According to rev-vdW-DF2, the band of the O-H stretch of weakly hydrogen-bonded OH bonded to Si (one mode per cell) at the reacting site after the step Y-O-H* + HfCl4 → Y-O-HfCl3* + HCl (earlier: YCp3 binds at O-H and loses Cp as CpH, then H2O replaces the grafted group's Cp with OH, releasing CpH (twice)) on α-cristobalite SiO2(101) slab bearing 4.9 single silanols (≡Si-OH) per square nanometer of surface (computational cell 1.6 nm² in area) (remark: one OH had gained or lost an atom beforehand, which the equation doesn't show; the product may have lower forms) has a d_avg of the bonds involved in the stretching mode of 0.976 angstrom. At the DD-PBE0 on HSE06 geometries level, the (Y_Hf + Ta_Hf) complex in o-HfO2 (Pca2_1) (charge +1, spin 1/2, about C1 symmetry, nucleus: Hf with 7 O at 2.08 to 2.25 Å, 2.11 Å from the atom with the most spin) (remark: the electron may be partly the host's own; the isotropic part lacks core polarization) shows a ¹⁷⁷Hf isotropic hyperfine parameter a_iso of -18.2 MHz and a ¹⁷⁷Hf anisotropic hyperfine parameter b (A∥ = a + 2b) of -0.60 MHz.